Simulation summary

When a Cu–Ge defect pair (Cuᵢ–Ge_Si) in α-quartz silica (charge 0, spin 1/2, about C1 symmetry, nucleus: Cu with 2 O at 1.93 to 1.98 Å and 1 Ge at 2.33 Å, part of the defect and with the most spin) is calculated with HSE06 (remark: transition-metal guests' couplings missed their lab check; this charge is never the stable one; the orbital term is left out, and may be large), the ⁶³Cu anisotropic hyperfine constant b (A∥ = a + 2b) is -92.9 MHz. We ran DD-PBE0 on HSE06 geometries on a Cu–N defect pair (Cuᵢ–N_O) in alpha-alumina (charge +2, spin 1, about C1 symmetry, nucleus: Cu with 5 O at 1.93 to 2.01 Å, 1 N at 1.94 Å and 2 Al at 2.26 to 2.28 Å, part of the defect and with the most spin) (remark: transition-metal guests' couplings missed their lab check; the orbital term is left out, and may be large) and found that its ⁶³Cu anisotropic hyperfine constant b (A∥ = a + 2b) is -61.1 MHz.